Simulation summary

[r²SCAN] monoclinic Sc9Hf6As2N10 (Cm), distant dopant pair (remark: doubtful): interaction energy of the pair (negative for attraction) = -0.582 eV
[MS-B86bl] tetragonal Rh5GaS8 (rhodium gallium sulfide) (I-4m2), neutral O_{i}, calculated in a cell of 28 atoms: density of states within about 0.4 eV of the Fermi level = 0.412 states/eV per atom
[r2SCAN+D3(BJ)] InAlSe3 (R3m), sheet, 1 layer: calculated band gap = 1.55 eV
[HISS] Cs2NaFeCl6 double perovskite: net magnetic moment = 0.50 μB per atom
[PBEsol] tetragonal Fe-Co-Pt compound Fe2CoPt (I-4m2), (100) slab, t_film = 5.4 Å: net magnetic moment = 1.97 μB per atom
[r²SCAN] rhombohedral VCo2Si3 (vanadium cobalt silicide) (R3m), (11-20) slab, t_film = 5.6 Å: work function = 4.65 eV
[PBEsol] UNCl (P4/nmm), Ta substituting for U, 1 in 8 (remark: doubtful): density of states within about 0.4 eV of the Fermi level = 1.513 states/eV per atom, spin polarisation near the Fermi level = 91.38 %
[r²SCAN] trigonal Mg3Cd2HgS6 (magnesium cadmium mercury sulfide) (P3m1), Li_{Hg}, 1 in every 4 substituted (remark: doubtful: the moment doesn't fit the electron count, so bands are partly filled on this k-mesh): calculated widest gap near the Fermi level = 1.864 eV, calculated gap between filled and empty levels = 0.000 eV